DFT results

Pt overlayer on Ni/Rh(111) held at 150 °C
functional: RPBE adsorption energies and vibrations in a desorption rate by detailed balance
adsorbate desorption temperature: 207 K